Relaxed structures from a DFT study of interstitial N at the threading edge (a-type) dislocation in AlN (P63mc)

They can include metastable forms and reference structures, such as a clean host or a free molecule. Learned potentials proposed many of the starting structures, and made any amorphous part.

The defect in the perfect supercell (Al336N337, charge +3), relaxed in r2SCAN:
673
Lattice="17.088 -18.8346 0 20.1949 18.8346 0 0 0 9.9566" pbc="T T T"
Al 31.038 -3.609 0.011
Al 34.177 1.842 0.013
Al 20.226 15.227 0.012
Al 32.197 -0.647 0.191
Al 36.157 -0.646 0.192
Al 17.088 14.813 0.188
N 17.091 -17.04 1.884
N 15.538 -14.346 1.889
N 18.646 -14.346 1.883
N 21.751 -14.349 1.88
N 10.873 -11.656 1.881
N 13.982 -11.656 1.882
N 17.091 -11.656 1.88
N 20.198 -11.657 1.878
N 23.304 -11.659 1.877
N 9.32 -8.967 1.878
N 12.428 -8.967 1.878
N 15.536 -8.966 1.877
N 18.643 -8.967 1.876
N 21.75 -8.967 1.877
N 24.856 -8.97 1.878
N 7.768 -6.277 1.879
N 10.875 -6.277 1.876
N 13.982 -6.277 1.875
N 17.089 -6.277 1.875
N 20.195 -6.277 1.875
N 23.302 -6.278 1.878
N 26.408 -6.28 1.883
N 29.515 -6.284 1.89
N 6.217 -3.587 1.88
N 9.323 -3.587 1.876
N 12.429 -3.587 1.874
N 15.535 -3.587 1.874
N 18.641 -3.587 1.874
N 21.747 -3.587 1.876
N 24.853 -3.588 1.88
N 27.959 -3.588 1.889
N 31.064 -3.595 1.903
N 1.553 -0.896 1.881
N 4.665 -0.895 1.883
N 7.771 -0.896 1.878
N 10.876 -0.897 1.875
N 13.982 -0.897 1.874
N 17.088 -0.897 1.874
N 20.194 -0.897 1.875
N 23.299 -0.896 1.878
N 26.405 -0.896 1.883
N 29.517 -0.897 1.882
N 3.109 1.795 1.886
N 6.216 1.794 1.879
N 9.323 1.793 1.876
N 12.429 1.793 1.875
N 15.535 1.793 1.875
N 18.641 1.793 1.875
N 21.747 1.793 1.877
N 24.854 1.793 1.88
N 27.961 1.794 1.887
N 31.067 1.794 1.885
N 34.177 1.805 1.901
N 7.769 4.484 1.877
N 10.875 4.482 1.876
N 13.982 4.482 1.877
N 17.088 4.482 1.877
N 20.195 4.482 1.878
N 23.301 4.483 1.879
N 26.407 4.484 1.881
N 29.512 4.488 1.884
N 32.62 4.489 1.889
N 9.321 7.173 1.878
N 12.427 7.17 1.879
N 15.535 7.171 1.881
N 18.642 7.171 1.881
N 21.749 7.171 1.881
N 24.855 7.174 1.88
N 27.96 7.177 1.88
N 10.874 9.862 1.881
N 13.98 9.858 1.885
N 17.088 9.861 1.889
N 20.196 9.858 1.886
N 23.302 9.863 1.883
N 26.408 9.866 1.88
N 15.534 12.549 1.889
N 18.643 12.549 1.889
N 21.75 12.552 1.891
N 24.856 12.556 1.883
N 20.201 15.24 1.903
N 23.305 15.247 1.889
N 32.622 -0.895 1.955
N 35.731 -0.895 1.955
N 17.088 15.226 1.987
Al 13.982 -15.205 2.487
Al 17.101 -15.215 2.482
Al 20.208 -15.236 2.474
Al 21.754 -12.55 2.469
Al 12.426 -12.533 2.475
Al 15.539 -12.533 2.474
Al 18.649 -12.539 2.471
Al 10.875 -9.854 2.469
Al 13.983 -9.851 2.469
Al 17.091 -9.853 2.468
Al 20.197 -9.858 2.467
Al 23.3 -9.866 2.467
Al 26.402 -9.873 2.469
Al 9.326 -7.171 2.467
Al 12.431 -7.168 2.466
Al 15.536 -7.167 2.465
Al 18.641 -7.169 2.465
Al 21.744 -7.173 2.466
Al 24.846 -7.18 2.469
Al 27.946 -7.189 2.475
Al 4.68 -4.491 2.475
Al 7.779 -4.485 2.468
Al 10.88 -4.482 2.465
Al 13.984 -4.481 2.464
Al 17.087 -4.481 2.464
Al 20.19 -4.483 2.465
Al 23.291 -4.487 2.468
Al 26.389 -4.493 2.474
Al 29.483 -4.506 2.487
Al 3.138 -1.799 2.481
Al 6.232 -1.795 2.471
Al 9.331 -1.794 2.466
Al 12.432 -1.793 2.464
Al 15.535 -1.793 2.464
Al 18.638 -1.794 2.464
Al 21.739 -1.795 2.466
Al 24.838 -1.797 2.471
Al 27.931 -1.801 2.481
Al 31.007 -1.831 2.518
Al 1.577 0.908 2.485
Al 4.678 0.901 2.474
Al 7.778 0.897 2.468
Al 10.879 0.896 2.465
Al 13.983 0.895 2.464
Al 17.086 0.894 2.465
Al 20.19 0.894 2.466
Al 23.292 0.896 2.469
Al 26.393 0.899 2.475
Al 29.494 0.906 2.485
Al 32.621 0.968 2.519
Al 35.733 0.969 2.519
Al 6.222 3.591 2.469
Al 9.324 3.585 2.466
Al 12.428 3.583 2.466
Al 15.534 3.581 2.466
Al 18.64 3.582 2.467
Al 21.745 3.584 2.468
Al 24.848 3.588 2.47
Al 27.951 3.597 2.475
Al 31.059 3.618 2.483
Al 7.768 6.277 2.467
Al 10.872 6.271 2.468
Al 13.979 6.267 2.469
Al 17.087 6.267 2.47
Al 20.196 6.268 2.47
Al 23.302 6.273 2.47
Al 26.406 6.281 2.47
Al 29.511 6.294 2.473
Al 12.418 8.953 2.473
Al 15.53 8.95 2.476
Al 18.645 8.951 2.477
Al 21.757 8.955 2.474
Al 24.861 8.965 2.471
Al 27.964 8.975 2.469
Al 13.961 11.632 2.484
Al 17.088 11.632 2.488
Al 20.214 11.633 2.484
Al 23.317 11.647 2.476
Al 26.418 11.658 2.47
Al 15.476 14.304 2.527
Al 18.7 14.305 2.527
Al 21.781 14.33 2.487
Al 20.258 17.005 2.518
Al 34.177 -1.803 2.55
N 13.982 -15.238 4.385
N 17.092 -15.236 4.378
N 20.196 -15.246 4.373
N 12.428 -12.55 4.373
N 21.748 -12.556 4.368
N 15.535 -12.55 4.372
N 18.643 -12.55 4.369
N 10.875 -9.862 4.368
N 13.982 -9.861 4.367
N 17.089 -9.862 4.367
N 20.195 -9.863 4.366
N 23.301 -9.866 4.366
N 26.406 -9.868 4.368
N 9.323 -7.174 4.366
N 12.429 -7.173 4.365
N 15.535 -7.172 4.364
N 18.641 -7.173 4.364
N 21.747 -7.174 4.365
N 24.852 -7.177 4.368
N 27.958 -7.179 4.373
N 4.666 -4.486 4.373
N 7.771 -4.485 4.367
N 10.876 -4.484 4.364
N 13.982 -4.483 4.363
N 17.088 -4.483 4.363
N 20.194 -4.484 4.364
N 23.299 -4.485 4.367
N 26.404 -4.487 4.373
N 29.509 -4.49 4.385
N 3.117 -1.796 4.378
N 6.22 -1.795 4.369
N 9.324 -1.794 4.365
N 12.429 -1.794 4.363
N 15.535 -1.793 4.363
N 18.641 -1.794 4.363
N 21.746 -1.795 4.365
N 24.85 -1.796 4.369
N 27.952 -1.797 4.378
N 31.035 -1.807 4.39
N 1.554 0.896 4.383
N 4.662 0.897 4.373
N 7.769 0.896 4.367
N 10.875 0.896 4.364
N 13.982 0.897 4.364
N 17.088 0.897 4.364
N 20.195 0.896 4.365
N 23.301 0.896 4.368
N 26.408 0.896 4.373
N 29.517 0.896 4.383
N 32.616 0.933 4.391
N 35.737 0.933 4.391
N 6.214 3.587 4.368
N 9.32 3.586 4.366
N 12.428 3.586 4.365
N 15.535 3.587 4.365
N 18.642 3.587 4.366
N 21.749 3.586 4.367
N 24.856 3.586 4.37
N 27.963 3.588 4.374
N 31.066 3.599 4.378
N 7.766 6.277 4.367
N 10.872 6.275 4.367
N 13.98 6.276 4.368
N 17.088 6.277 4.369
N 20.196 6.276 4.369
N 23.304 6.276 4.369
N 26.41 6.278 4.37
N 29.515 6.284 4.371
N 12.423 8.963 4.371
N 15.534 8.966 4.375
N 18.643 8.966 4.375
N 21.753 8.964 4.372
N 24.858 8.967 4.37
N 27.964 8.971 4.368
N 13.974 11.65 4.381
N 20.203 11.65 4.381
N 17.088 11.659 4.387
N 23.307 11.656 4.374
N 26.412 11.659 4.369
N 15.506 14.324 4.399
N 18.671 14.324 4.399
N 21.756 14.346 4.385
N 20.23 17.028 4.39
N 34.177 -1.792 4.536
Al 32.513 -0.835 4.913
Al 35.84 -0.834 4.912
Al 17.088 15.116 4.928
Al 17.123 -17.003 4.98
Al 15.541 -14.325 4.968
Al 18.659 -14.329 4.962
Al 21.76 -14.343 4.959
Al 23.305 -11.658 4.957
Al 10.871 -11.645 4.96
Al 13.983 -11.642 4.961
Al 17.094 -11.644 4.96
Al 20.202 -11.649 4.957
Al 9.323 -8.962 4.957
Al 12.429 -8.959 4.957
Al 15.537 -8.958 4.956
Al 18.644 -8.961 4.955
Al 21.749 -8.965 4.956
Al 24.851 -8.973 4.957
Al 7.775 -6.277 4.957
Al 10.879 -6.274 4.955
Al 13.983 -6.272 4.954
Al 17.088 -6.273 4.954
Al 20.192 -6.275 4.954
Al 23.295 -6.279 4.957
Al 26.396 -6.286 4.961
Al 29.498 -6.296 4.97
Al 6.229 -3.589 4.96
Al 9.329 -3.586 4.956
Al 12.432 -3.585 4.953
Al 15.535 -3.585 4.953
Al 18.639 -3.586 4.953
Al 21.741 -3.588 4.955
Al 24.841 -3.591 4.96
Al 27.939 -3.596 4.968
Al 31.037 -3.609 4.995
Al 1.602 -0.888 4.982
Al 4.686 -0.893 4.962
Al 7.781 -0.896 4.957
Al 10.881 -0.897 4.954
Al 13.983 -0.897 4.953
Al 17.087 -0.898 4.953
Al 20.189 -0.898 4.954
Al 23.289 -0.897 4.957
Al 26.384 -0.895 4.963
Al 29.468 -0.889 4.982
Al 3.129 1.806 4.965
Al 6.228 1.798 4.959
Al 9.328 1.793 4.955
Al 12.431 1.791 4.954
Al 15.534 1.79 4.954
Al 18.638 1.79 4.955
Al 21.742 1.792 4.956
Al 24.843 1.796 4.96
Al 27.942 1.804 4.966
Al 31.036 1.831 4.98
Al 34.177 1.832 4.992
Al 7.773 4.485 4.957
Al 10.876 4.479 4.956
Al 13.981 4.477 4.956
Al 17.087 4.476 4.956
Al 20.193 4.477 4.957
Al 23.297 4.481 4.958
Al 26.399 4.489 4.961
Al 29.501 4.504 4.963
Al 32.618 4.51 4.968
Al 9.32 7.17 4.957
Al 12.424 7.162 4.958
Al 15.533 7.16 4.96
Al 18.642 7.161 4.961
Al 21.75 7.164 4.96
Al 24.854 7.173 4.959
Al 27.958 7.184 4.959
Al 13.972 9.841 4.965
Al 17.088 9.841 4.968
Al 20.203 9.842 4.965
Al 10.866 9.854 4.961
Al 23.309 9.856 4.962
Al 26.412 9.866 4.959
Al 15.518 12.508 4.987
Al 18.657 12.509 4.987
Al 21.765 12.54 4.97
Al 24.868 12.551 4.962
Al 20.227 15.226 4.995
Al 23.325 15.24 4.968
Al 34.176 -1.787 6.687
N 32.583 -0.876 6.826
N 35.77 -0.876 6.826
N 17.088 15.223 6.841
N 17.097 -17.031 6.878
N 15.535 -14.347 6.867
N 18.648 -14.343 6.861
N 21.752 -14.349 6.859
N 10.873 -11.657 6.86
N 13.982 -11.656 6.86
N 17.09 -11.656 6.859
N 20.199 -11.655 6.856
N 23.304 -11.659 6.856
N 9.32 -8.967 6.857
N 12.428 -8.966 6.856
N 15.536 -8.966 6.855
N 18.643 -8.967 6.855
N 21.75 -8.967 6.855
N 24.856 -8.97 6.857
N 7.768 -6.278 6.857
N 10.875 -6.277 6.854
N 13.982 -6.277 6.853
N 17.089 -6.277 6.853
N 20.195 -6.277 6.854
N 23.302 -6.278 6.856
N 26.407 -6.28 6.86
N 29.514 -6.28 6.869
N 6.216 -3.587 6.859
N 9.323 -3.587 6.855
N 12.429 -3.587 6.853
N 15.535 -3.587 6.852
N 18.641 -3.587 6.853
N 21.747 -3.587 6.854
N 24.853 -3.588 6.859
N 27.961 -3.59 6.867
N 31.072 -3.586 6.893
N 1.563 -0.895 6.88
N 4.668 -0.895 6.86
N 7.772 -0.896 6.856
N 10.877 -0.897 6.853
N 13.982 -0.897 6.852
N 17.088 -0.897 6.852
N 20.193 -0.897 6.853
N 23.298 -0.897 6.856
N 26.401 -0.896 6.861
N 29.507 -0.896 6.88
N 3.112 1.796 6.865
N 6.217 1.795 6.858
N 9.323 1.793 6.854
N 12.429 1.793 6.853
N 15.535 1.793 6.853
N 18.641 1.793 6.854
N 21.747 1.793 6.855
N 24.853 1.794 6.859
N 27.958 1.796 6.866
N 31.061 1.803 6.878
N 34.176 1.789 6.893
N 7.769 4.484 6.856
N 10.875 4.482 6.855
N 13.982 4.482 6.855
N 17.088 4.482 6.856
N 20.195 4.482 6.856
N 23.301 4.483 6.857
N 26.406 4.485 6.86
N 29.51 4.491 6.861
N 32.623 4.488 6.867
N 9.322 7.173 6.856
N 12.427 7.17 6.857
N 15.535 7.171 6.86
N 18.642 7.171 6.86
N 21.749 7.171 6.859
N 24.854 7.174 6.858
N 27.959 7.178 6.858
N 10.874 9.863 6.86
N 13.98 9.858 6.863
N 17.088 9.861 6.868
N 20.197 9.859 6.864
N 23.302 9.864 6.861
N 26.408 9.866 6.858
N 15.533 12.55 6.884
N 18.643 12.55 6.884
N 21.75 12.555 6.869
N 24.857 12.555 6.861
N 20.193 15.249 6.893
N 23.304 15.245 6.867
Al 17.101 -15.213 7.449
Al 20.208 -15.235 7.45
Al 18.65 -12.538 7.447
Al 21.754 -12.55 7.446
Al 10.876 -9.854 7.447
Al 13.983 -9.851 7.446
Al 17.091 -9.853 7.446
Al 20.197 -9.857 7.445
Al 23.3 -9.865 7.445
Al 26.402 -9.873 7.447
Al 9.326 -7.171 7.445
Al 12.431 -7.168 7.444
Al 15.536 -7.167 7.443
Al 18.641 -7.169 7.443
Al 21.744 -7.173 7.444
Al 24.846 -7.18 7.447
Al 7.779 -4.485 7.446
Al 10.88 -4.482 7.444
Al 13.984 -4.481 7.442
Al 17.087 -4.481 7.442
Al 20.19 -4.483 7.443
Al 23.291 -4.487 7.446
Al 3.141 -1.8 7.45
Al 6.233 -1.795 7.448
Al 9.331 -1.794 7.444
Al 12.432 -1.793 7.442
Al 15.535 -1.793 7.442
Al 18.638 -1.794 7.442
Al 21.739 -1.795 7.444
Al 24.836 -1.797 7.448
Al 27.929 -1.802 7.45
Al 4.678 0.901 7.45
Al 7.778 0.897 7.446
Al 10.88 0.896 7.443
Al 13.983 0.895 7.442
Al 17.087 0.894 7.443
Al 20.19 0.894 7.444
Al 23.292 0.896 7.446
Al 32.605 0.926 7.448
Al 35.748 0.927 7.447
Al 6.222 3.591 7.447
Al 9.325 3.585 7.445
Al 12.429 3.583 7.444
Al 15.534 3.581 7.444
Al 18.64 3.582 7.445
Al 21.745 3.584 7.446
Al 24.848 3.588 7.448
Al 31.058 3.62 7.449
Al 7.769 6.277 7.445
Al 10.872 6.271 7.446
Al 13.978 6.268 7.447
Al 17.087 6.267 7.448
Al 20.196 6.269 7.448
Al 23.302 6.273 7.448
Al 26.406 6.282 7.448
Al 29.51 6.295 7.449
Al 12.418 8.954 7.449
Al 24.861 8.966 7.449
Al 27.964 8.975 7.447
Al 26.418 11.658 7.448
Al 13.982 -15.217 7.461
Al 12.427 -12.534 7.451
Al 15.538 -12.534 7.451
Al 27.947 -7.187 7.452
Al 4.679 -4.491 7.451
Al 26.39 -4.494 7.451
Al 29.492 -4.5 7.463
Al 31.039 -1.798 7.453
Al 1.577 0.909 7.455
Al 26.392 0.898 7.45
Al 29.494 0.908 7.456
Al 27.951 3.598 7.451
Al 15.53 8.951 7.452
Al 18.645 8.952 7.452
Al 21.757 8.955 7.45
Al 13.962 11.635 7.453
Al 17.088 11.635 7.461
Al 20.214 11.636 7.454
Al 23.317 11.649 7.453
Al 15.523 14.33 7.456
Al 18.652 14.331 7.456
Al 21.772 14.336 7.463
Al 20.226 17.038 7.453
N 34.177 -1.217 8.929
N 17.095 -15.21 9.349
N 21.748 -12.555 9.346
N 18.645 -12.543 9.347
N 10.876 -9.86 9.346
N 13.982 -9.858 9.346
N 17.088 -9.859 9.345
N 20.196 -9.861 9.344
N 23.3 -9.866 9.345
N 26.405 -9.869 9.346
N 9.323 -7.173 9.345
N 12.429 -7.172 9.343
N 15.535 -7.171 9.343
N 18.641 -7.172 9.342
N 21.747 -7.174 9.344
N 24.85 -7.178 9.346
N 7.772 -4.486 9.345
N 10.877 -4.484 9.343
N 13.982 -4.483 9.341
N 17.088 -4.483 9.341
N 20.193 -4.484 9.342
N 23.298 -4.486 9.345
N 3.14 -1.807 9.349
N 6.226 -1.797 9.347
N 9.326 -1.794 9.343
N 12.43 -1.793 9.341
N 15.535 -1.793 9.341
N 18.64 -1.794 9.342
N 21.744 -1.795 9.344
N 24.844 -1.797 9.347
N 27.93 -1.808 9.349
N 7.769 0.896 9.345
N 10.875 0.896 9.343
N 13.982 0.897 9.342
N 17.088 0.897 9.342
N 20.194 0.896 9.343
N 23.3 0.896 9.346
N 6.214 3.587 9.346
N 9.32 3.586 9.344
N 12.427 3.586 9.343
N 15.535 3.587 9.344
N 18.642 3.587 9.344
N 21.749 3.586 9.345
N 24.857 3.586 9.348
N 31.064 3.624 9.349
N 7.766 6.277 9.345
N 10.871 6.274 9.345
N 13.98 6.276 9.346
N 17.088 6.277 9.347
N 20.197 6.276 9.347
N 23.305 6.274 9.347
N 26.411 6.279 9.348
N 29.514 6.291 9.348
N 12.42 8.96 9.348
N 21.757 8.96 9.35
N 24.859 8.967 9.348
N 27.964 8.973 9.346
N 26.414 11.659 9.347
N 13.982 -15.237 9.361
N 20.195 -15.245 9.351
N 12.43 -12.545 9.35
N 15.534 -12.545 9.35
N 27.954 -7.179 9.351
N 4.668 -4.49 9.351
N 26.401 -4.491 9.351
N 29.511 -4.487 9.363
N 31.043 -1.794 9.368
N 1.554 0.896 9.363
N 4.664 0.895 9.351
N 26.407 0.894 9.351
N 29.516 0.895 9.364
N 32.6 0.94 9.37
N 35.753 0.94 9.37
N 27.964 3.589 9.352
N 15.532 8.966 9.353
N 18.644 8.966 9.353
N 13.957 11.638 9.352
N 20.219 11.639 9.353
N 17.088 11.656 9.367
N 23.31 11.656 9.352
N 15.516 14.317 9.374
N 18.66 14.317 9.374
N 21.753 14.348 9.364
N 20.223 17.042 9.368
N 34.176 -2.194 9.483
Al 17.155 -16.95 9.949
Al 15.539 -14.315 9.946
Al 18.665 -14.316 9.942
Al 21.761 -14.342 9.937
Al 23.305 -11.657 9.935
Al 10.871 -11.642 9.938
Al 13.983 -11.637 9.939
Al 17.094 -11.64 9.937
Al 20.204 -11.645 9.936
Al 9.323 -8.961 9.935
Al 12.429 -8.957 9.935
Al 15.537 -8.957 9.934
Al 18.644 -8.96 9.934
Al 21.749 -8.964 9.934
Al 24.85 -8.973 9.936
Al 7.776 -6.277 9.936
Al 10.879 -6.273 9.933
Al 13.984 -6.272 9.932
Al 17.088 -6.272 9.932
Al 20.192 -6.275 9.933
Al 23.294 -6.28 9.935
Al 26.393 -6.288 9.94
Al 29.492 -6.297 9.948
Al 6.231 -3.59 9.938
Al 9.33 -3.586 9.934
Al 12.432 -3.585 9.932
Al 15.535 -3.585 9.931
Al 18.638 -3.586 9.931
Al 21.74 -3.588 9.933
Al 24.839 -3.592 9.937
Al 27.934 -3.603 9.947
Al 1.653 -0.894 9.942
Al 4.699 -0.895 9.941
Al 7.785 -0.896 9.935
Al 10.882 -0.897 9.932
Al 13.984 -0.897 9.931
Al 17.086 -0.897 9.931
Al 20.188 -0.898 9.933
Al 23.285 -0.897 9.936
Al 26.371 -0.897 9.942
Al 29.417 -0.896 9.942
Al 3.137 1.809 9.946
Al 6.229 1.798 9.937
Al 9.328 1.793 9.934
Al 12.431 1.791 9.932
Al 15.534 1.79 9.932
Al 18.638 1.79 9.933
Al 21.741 1.792 9.934
Al 24.841 1.796 9.938
Al 27.934 1.807 9.946
Al 31.004 1.883 9.949
Al 7.773 4.485 9.935
Al 10.875 4.478 9.934
Al 13.981 4.476 9.934
Al 17.087 4.476 9.935
Al 20.193 4.477 9.935
Al 23.297 4.481 9.936
Al 26.398 4.49 9.939
Al 29.494 4.517 9.943
Al 32.621 4.519 9.947
Al 9.319 7.169 9.935
Al 12.422 7.16 9.937
Al 15.532 7.158 9.938
Al 18.642 7.159 9.939
Al 21.752 7.162 9.938
Al 24.855 7.173 9.937
Al 27.956 7.187 9.938
Al 13.966 9.832 9.943
Al 17.088 9.833 9.948
Al 20.209 9.833 9.944
Al 10.864 9.853 9.939
Al 23.311 9.855 9.94
Al 26.413 9.866 9.937
Al 21.772 12.539 9.948
Al 24.871 12.549 9.941
Al 23.33 15.234 9.947
Al 15.495 12.468 9.95
Al 18.681 12.469 9.951
